Crystal, Space group, Case, Functional, Result, measured
monoclinic C7 Si5, #6, -, r²SCAN, crystal density 3.313 g/cc; ⟨dNN⟩ 1.729 angstrom; unit-cell edge length a 4.157 angstrom; lattice constant b 2.684 angstrom; lattice constant c 10.08 angstrom; β (conventional cell) 90.67 °, -
monoclinic Ba2 O7 P2, #12, -, r²SCAN, crystal density 4.075 g/cc; ⟨dNN⟩ 1.734 angstrom; unit-cell edge length a 7.475 angstrom; lattice constant b 10.08 angstrom; lattice constant c 4.902 angstrom; β (conventional cell) 98.26 °, "Ba2 O7 P2 (orthorhombic, Pnma): density = 3.9 g/cm³ (293 K)"
monoclinic Cd2 Ga1 Li1 S1 Se3, #8, "Cm site ordering, fraction of unlike pairs = 50%", HSE06, crystal density 4.706 g/cc; ⟨dNN⟩ 2.438 angstrom; unit-cell edge length a 11.96 angstrom; lattice constant b 8.121 angstrom; lattice constant c 8.290 angstrom; β (conventional cell) 90.21 °, -
orthorhombic Ge1 In2 S1, #25, -, r²SCAN, crystal density 4.990 g/cc; ⟨dNN⟩ 2.607 angstrom, -
rhombohedral Al2 As7 Ga3 In2, #160, -, HSE06, crystal density 4.944 g/cc; ⟨dNN⟩ 2.478 angstrom; unit-cell edge length a 4.099 angstrom; lattice constant c 70.44 angstrom; average distance from the As site to its 4 nearest neighbors 2.513 angstrom, -
rhombohedral Al5 As1 B3 Sb7, #160, -, r²SCAN, crystal density 4.646 g/cc; ⟨dNN⟩ 2.429 angstrom; unit-cell edge length a 4.077 angstrom; lattice constant c 81.54 angstrom; average distance from the B site to its 4 nearest neighbors 2.417 angstrom, -
monoclinic Al2 N4 Si1 Zn1, #6, -, r²SCAN, crystal density 4.066 g/cc; ⟨dNN⟩ 1.809 angstrom; unit-cell edge length a 4.986 angstrom; lattice constant b 3.053 angstrom; lattice constant c 5.458 angstrom; β (conventional cell) 90.28 °, -
orthorhombic Co5 Ru1, #65, -, PBEsol, crystal density 10.21 g/cc; ⟨dNN⟩ 2.450 angstrom; unit-cell edge length a 3.504 angstrom; lattice constant b 10.48 angstrom; lattice constant c 3.503 angstrom; average distance from the Ru site to its 12 nearest neighbors 2.488 angstrom, -